Computed values

Pb2ScSbO6 (space group Fm-3m) by HSE06 hybrid DFT → ΔEf -1.85 eV per atom
rhombohedral dititanium trisulfide (space group #160) by vdW-DF3-opt2 → ΔEf -1.46 eV per atom
Li3La7(BO3)8 (space group P1) by r2SCAN meta-GGA → ΔEf -3.16 eV per atom
YAB (yttrium aluminium borate) by r2SCAN meta-GGA → ΔEf -3.08 eV per atom
Rb3TlCl4 (space group R-3m) by r2SCAN+rVV10 → ΔEf -2.00 eV per atom
orthorhombic K₄HfTe₃Cl₂ (space group #63) by r2SCAN+rVV10 → ΔEf -1.59 eV per atom
HfSeIBr (space group Pnma) by r2SCAN+rVV10 → ΔEf -1.38 eV per atom
trigonal AlSiS₃ (space group #162) by r2SCAN+D4 → ΔEf -0.92 eV per atom
orthorhombic scandium technetium boride ScTcB₂ (space group #62) by r2SCAN meta-GGA → ΔEf -0.74 eV per atom
rhombohedral potassium manganese arsenide KMn₄As₃ (space group #166) by r2SCAN+rVV10 → ΔEf -0.51 eV per atom
monoclinic Be₂P₂S₆ (space group #12) by r2SCAN+rVV10 → ΔEf -0.48 eV per atom
orthorhombic potassium cuprate(III) (space group #63) by r2SCAN meta-GGA → ΔEf -1.16 eV per atom
monoclinic Y₃InSb₄O₁₆ (space group #3) by HSE06 hybrid DFT → ΔEf -2.21 eV per atom
tetragonal TeOF₂ (space group #76) by r2SCAN meta-GGA → ΔEf -1.82 eV per atom
tetragonal calcium palladium fluoride CaPdF₄ (space group #140) by r2SCAN meta-GGA → ΔEf -2.82 eV per atom
SrSnGeSe3S (space group P21/m) by r2SCAN+rVV10 → ΔEf -0.92 eV per atom
Ba2As3P4Br (space group P21/m) by r2SCAN+rVV10 → ΔEf -0.88 eV per atom
SnS (space group I41/amd) by r2SCAN+rVV10 → ΔEf -0.50 eV per atom [lab value: SnS (Pnma): formation enthalpy -100 kJ/mol (298 K)]
orthorhombic indium monobromide (space group #63) by r2SCAN meta-GGA → ΔEf -0.77 eV per atom [lab value: formation enthalpy -175.3 kJ/mol (298.15 K)]
RaSrNb2O7 (space group Cmc21) by r2SCAN meta-GGA → ΔEf -3.13 eV per atom
tetragonal strontium platinum germanide SrPt₂Ge₂ (space group #139) by DFT (PBE) → ΔEf -0.74 eV per atom
eta-Cu2In (space group P63/mmc) by r2SCAN meta-GGA → ΔEf 0.06 eV per atom [lab value: formation enthalpy -24 kJ/mol, or -0.0829 eV/atom (η)]
cubic Ca-Rh-Sn compound CaRh₂Sn (space group #225) by r2SCAN meta-GGA → ΔEf -0.58 eV per atom
BaAg2GeSi (space group I4mm) by r2SCAN meta-GGA → ΔEf -0.31 eV per atom
CeAuIn (space group F-43m) by r2SCAN meta-GGA → ΔEf -0.69 eV per atom
monoclinic Cs₃Sb₂I₇Br₂ (space group #5) by r2SCAN meta-GGA → ΔEf -1.05 eV per atom
orthorhombic K₃BaSbTe (space group #59) by r2SCAN+rVV10 → ΔEf -1.10 eV per atom
cubic K-Pb compound KPb₂ (space group #227) by r2SCAN meta-GGA → ΔEf -0.26 eV per atom
rocksalt zinc monoxide by r2SCAN+U → ΔEf -1.61 eV per atom [lab value: ZnO (wurtzite, P63mc): formation enthalpy -83.2 kcal/mol]
cubic Li-Pt-Bi compound LiPtBi (space group #216) by DFT (PBEsol) → ΔEf -0.40 eV per atom
Y4IrI5 (space group C2/m) by DFT (PBEsol) → ΔEf -1.20 eV per atom
cubic potassium chromium hydride KCrH₃ (space group #221) by r2SCAN meta-GGA → ΔEf -0.17 eV per atom